First-principles data

MgSbF5 (P21/c, monoclinic), evaluated at temperature T = 300 K; r2SCAN; wavenumber below which vibrational modes carry 50% of the heat current 48 cm⁻¹; wavenumber below which vibrational modes carry 90% of the heat current 216 cm⁻¹
Au7P10I (P-31m, trigonal), evaluated at temperature T = 300 K; r2SCAN; wavenumber below which vibrational modes carry 50% of the heat current 54 cm⁻¹; wavenumber below which vibrational modes carry 90% of the heat current 223 cm⁻¹
copper oxychloride (Pnma, orthorhombic), evaluated at temperature T = 300 K; r2SCAN; wavenumber below which vibrational modes carry 50% of the heat current 58 cm⁻¹; wavenumber below which vibrational modes carry 90% of the heat current 139 cm⁻¹
pyrochlore dysprosium ruthenate, evaluated at temperature T = 300 K; r2SCAN; wavenumber below which vibrational modes carry 50% of the heat current 51 cm⁻¹; wavenumber below which vibrational modes carry 90% of the heat current 184 cm⁻¹
triclinic ruthenium tetraphosphide, evaluated at temperature T = 600 K; r2SCAN; wavenumber below which vibrational modes carry 50% of the heat current 98 cm⁻¹; wavenumber below which vibrational modes carry 90% of the heat current 186 cm⁻¹
Ba3(BO3)P (P63/mmc, hexagonal), evaluated at temperature T = 300 K; r2SCAN; wavenumber below which vibrational modes carry 50% of the heat current 38 cm⁻¹; wavenumber below which vibrational modes carry 90% of the heat current 165 cm⁻¹
Ba2HfTiN4 (P4mm, tetragonal), evaluated at temperature T = 600 K; r2SCAN; wavenumber below which vibrational modes carry 50% of the heat current 67 cm⁻¹; wavenumber below which vibrational modes carry 90% of the heat current 398 cm⁻¹
ZnCrN2 (Pna21), at 300 K; r2SCAN; wavenumber below which vibrational modes carry 50% of the heat current 66 cm⁻¹; wavenumber below which vibrational modes carry 90% of the heat current 114 cm⁻¹
Nb3Se4 (P63/m), at 300 K; r2SCAN; wavenumber below which vibrational modes carry 50% of the heat current 55 cm⁻¹; wavenumber below which vibrational modes carry 90% of the heat current 131 cm⁻¹
Mn2TiO6 (P-31m), at 300 K; r2SCAN+U; wavenumber below which vibrational modes carry 50% of the heat current 117 cm⁻¹; wavenumber below which vibrational modes carry 90% of the heat current 302 cm⁻¹
ordered Mg0.8Cd0.2Te (P3m1, trigonal), evaluated at temperature T = 300 K; r2SCAN+rVV10; wavenumber below which vibrational modes carry 50% of the heat current 32 cm⁻¹; wavenumber below which vibrational modes carry 90% of the heat current 70 cm⁻¹
ZnAl2Te2Se2 (P1, triclinic), evaluated at temperature T = 300 K; r2SCAN+rVV10; wavenumber below which vibrational modes carry 50% of the heat current 38 cm⁻¹; wavenumber below which vibrational modes carry 90% of the heat current 76 cm⁻¹
TlTmTe2 (R-3m, rhombohedral), evaluated at temperature T = 300 K; r2SCAN+rVV10; wavenumber below which vibrational modes carry 50% of the heat current 29 cm⁻¹; wavenumber below which vibrational modes carry 90% of the heat current 105 cm⁻¹
InGaSeS2 (Cmc21, orthorhombic), evaluated at temperature T = 300 K; r2SCAN+rVV10; wavenumber below which vibrational modes carry 50% of the heat current 36 cm⁻¹; wavenumber below which vibrational modes carry 90% of the heat current 96 cm⁻¹
D019 MoRh3 (P63/mmc), at 600 K; r2SCAN; wavenumber below which vibrational modes carry 50% of the heat current 142 cm⁻¹; wavenumber below which vibrational modes carry 90% of the heat current 195 cm⁻¹
NiFeS4 (P21/c, monoclinic), evaluated at temperature T = 600 K; r2SCAN; wavenumber below which vibrational modes carry 50% of the heat current 112 cm⁻¹; wavenumber below which vibrational modes carry 90% of the heat current 257 cm⁻¹
manganochromite (manganese chromite), evaluated at temperature T = 300 K; r2SCAN+U; wavenumber below which vibrational modes carry 50% of the heat current 82 cm⁻¹; wavenumber below which vibrational modes carry 90% of the heat current 254 cm⁻¹
CuAl5S8 (F-43m), at 300 K; r2SCAN; wavenumber below which vibrational modes carry 50% of the heat current 52 cm⁻¹; wavenumber below which vibrational modes carry 90% of the heat current 194 cm⁻¹
BaCuScTe2Se (Cmcm, orthorhombic), evaluated at temperature T = 300 K; r2SCAN+rVV10; wavenumber below which vibrational modes carry 50% of the heat current 41 cm⁻¹; wavenumber below which vibrational modes carry 90% of the heat current 111 cm⁻¹
Mg2ZnSb2 (Ibam, orthorhombic), evaluated at temperature T = 300 K; r2SCAN; wavenumber below which vibrational modes carry 50% of the heat current 33 cm⁻¹; wavenumber below which vibrational modes carry 90% of the heat current 79 cm⁻¹
LiNiAsO4 (Pnma), at 300 K; r2SCAN+U; wavenumber below which vibrational modes carry 50% of the heat current 67 cm⁻¹; wavenumber below which vibrational modes carry 90% of the heat current 136 cm⁻¹
potassium chloride, evaluated at temperature T = 300 K; r2SCAN+rVV10; wavenumber below which vibrational modes carry 50% of the heat current 78 cm⁻¹; wavenumber below which vibrational modes carry 90% of the heat current 135 cm⁻¹
Co7O2(AsO6)(AsO4) (Imma, orthorhombic), evaluated at temperature T = 300 K; r2SCAN+U; wavenumber below which vibrational modes carry 50% of the heat current 63 cm⁻¹; wavenumber below which vibrational modes carry 90% of the heat current 115 cm⁻¹
CuGa2AsTe2 (I-4m2, tetragonal), evaluated at temperature T = 600 K; r2SCAN+rVV10; wavenumber below which vibrational modes carry 50% of the heat current 42 cm⁻¹; wavenumber below which vibrational modes carry 90% of the heat current 94 cm⁻¹
Ca2In2S5 (P-3m1, trigonal), evaluated at temperature T = 600 K; r2SCAN+rVV10; wavenumber below which vibrational modes carry 50% of the heat current 64 cm⁻¹; wavenumber below which vibrational modes carry 90% of the heat current 122 cm⁻¹
Cs2Co3S4 (Ibam, orthorhombic), evaluated at temperature T = 300 K; r2SCAN; wavenumber below which vibrational modes carry 50% of the heat current 42 cm⁻¹; wavenumber below which vibrational modes carry 90% of the heat current 140 cm⁻¹
ordered GaSe0.5S0.5 (P-3m1, trigonal), evaluated at temperature T = 300 K; r2SCAN+rVV10; wavenumber below which vibrational modes carry 50% of the heat current 59 cm⁻¹; wavenumber below which vibrational modes carry 90% of the heat current 118 cm⁻¹
Li4SrP2 (R-3m, rhombohedral), evaluated at temperature T = 300 K; r2SCAN; wavenumber below which vibrational modes carry 50% of the heat current 60 cm⁻¹; wavenumber below which vibrational modes carry 90% of the heat current 211 cm⁻¹
YAlSe3 (Pm, monoclinic), evaluated at temperature T = 600 K; r2SCAN+rVV10; wavenumber below which vibrational modes carry 50% of the heat current 61 cm⁻¹; wavenumber below which vibrational modes carry 90% of the heat current 152 cm⁻¹
CaSeO3 (P21/c), at 300 K; r2SCAN; wavenumber below which vibrational modes carry 50% of the heat current 58 cm⁻¹; wavenumber below which vibrational modes carry 90% of the heat current 164 cm⁻¹
PrSF (P4/nmm, tetragonal), evaluated at temperature T = 600 K; r2SCAN; wavenumber below which vibrational modes carry 50% of the heat current 68 cm⁻¹; wavenumber below which vibrational modes carry 90% of the heat current 167 cm⁻¹
BaBi6O4(PO4)4 (P-1), at 300 K; r2SCAN; wavenumber below which vibrational modes carry 50% of the heat current 40 cm⁻¹; wavenumber below which vibrational modes carry 90% of the heat current 305 cm⁻¹